Calculated properties

Formula; Symmetry; Case; Method; Remark; Result
Na3BrI2; I4/mmm; -; DFT (PBEsol); without LO-TO splitting; maximum zone-center phonon frequency (no LO-TO splitting) 162 cm⁻¹
VRh2Ga; I4/mmm; Ag substituting for Rh, 1 in 16; DFT (r2SCAN); -; "lattice parameter a 3.957 Å; cell parameter along the c axis 6.994 Å; ⟨d⟩ from the doped site to its 12 NNs 2.732 Å; change in average atomic volume 0.846 %"
Y2Ga2Se; R-3m; -; hybrid DFT (HSE06); -; electronic DOS in a window of about ±0.4 eV centered on the Fermi energy 0.187 states/eV per atom
BaSrRhO3; C2/m, No. 12; nitrogen-for-oxygen substitution (N_O) (site 2 of 3), 1 in 18; WC; doubtful: it includes the strain energy of another functional's geometry; energy of substitution 3.9 eV
MnCo4Ga5; P4/mmm, No. 123; (110) surface, 5.9 Å film; DFT (LDA); doubtful: it includes the strain energy of another functional's geometry; E_surf 2.1 J m⁻²
K2RuCl4Br2; I4/mmm, No. 139; (101) surface, 11.4 Å film; vdW-DF-C09; -; E_vac − EF 5.5 eV
PdNb2S4Se2; C2/m, No. 12; -; vdW-DF3-opt2; -; formation energy per atom -0.9 eV/atom
AgCu3; R-3m, No. 166; (11-20) surface, 5.3 Å film; DFT (r2SCAN); -; "average distance from each atom to its closest neighbor 2.476 Å; separation of the film's two opposite outermost atomic planes 4.505 Å; minimum interatomic distance 2.409 Å"